Sr8AuSb5 [I-4] was studied in r2SCAN+rVV10, where its formation energy equals -1.21 eV per atom.

Within DFT (r2SCAN), CaYMg4 [F-43m] is found to have a formation energy of -0.11 eV per atom.

Y6O5F8 [P21212] was studied in DFT (r2SCAN), where its formation energy equals -4.26 eV per atom.

Within r2SCAN+U+rVV10, monoclinic RbNaFe$_{2}$Cl$_{8}$ [#12] is found to have a formation energy of -1.43 eV per atom.

Within r2SCAN+rVV10, ScH2Cl3 [P63/mmc] is found to have a formation energy of -1.61 eV per atom.

monoclinic Sc$_{2}$NiPtBi$_{2}$ [#6] was studied in DFT (r2SCAN), where its formation energy equals -0.87 eV per atom.

Within DFT (r2SCAN), orthorhombic Ni$_{2}$IrCu [#25] is found to have a formation energy of 0.06 eV per atom.

monoclinic Mg$_{2}$Sb [#12] was studied in DFT (r2SCAN), where its formation energy equals -0.29 eV per atom.

Within DFT (r2SCAN), orthorhombic VRu$_{3}$P$_{2}$ [#26] is found to have a formation energy of -0.66 eV per atom.

Within DFT (r2SCAN), monoclinic Na$_{5}$AlS$_{4}$ [#11] is found to have a formation energy of -1.37 eV per atom.

monoclinic Cs$_{3}$PmAc$_{2}$Se$_{6}$ [#12] was studied in r2SCAN+rVV10, where its formation energy equals -2.08 eV per atom.

Within DFT (r2SCAN), tetragonal MnGa$_{4}$Al [#140] is found to have a formation energy of -0.04 eV per atom.

Within DFT (r2SCAN), orthorhombic La$_{6}$Zn$_{5}$Sn [#65] is found to have a formation energy of -0.41 eV per atom.

orthorhombic Hf$_{2}$CuGe$_{4}$ [#63] was studied in DFT (r2SCAN), where its formation energy equals -0.45 eV per atom.

Within DFT (r2SCAN), Al2O3 [Cmc21] is found to have a formation energy of -3.21 eV per atom. In the lab, Al2O3 (corundum (α), R-3c) shows a formation enthalpy of -399.09 kcal/mol, or -3.4612 eV/atom (298 K).

Within r2SCAN+U, triclinic Na2FeU2(C2O4)6·4H2O [#2] is found to have a formation energy of -1.59 eV per atom.